First-principles data

compound & space group & system & functional & result \\
\hline
NaCl-type HfC & - & biaxially strained by +3% in the (111) plane, cell otherwise fixed & PET-OMAD-S (machine-learned potential) & lowest optical phonon at the zone centre (negative if imaginary) 341.9 cm⁻¹ \\
monoclinic VRbOBr₄ & C2, no. 5 & - & HSE06 & volume 33.4 Å³ per atom \\
tetragonal InRhHf₄ & P4/mmm, no. 123 & - & PET-OMAD-S (machine-learned potential) & shear modulus (Hill average) 43.88 GPa; Young's modulus (Hill average) 116.8 GPa; elastic constant C11 181.2 GPa; elastic constant C12 77.02 GPa; elastic constant C13 103.3 GPa; elastic constant C33 119.3 GPa \\
monoclinic Pt₈IrCo₃ & C2/m, no. 12 & - & AM05 & calculated band gap 0.00 eV \\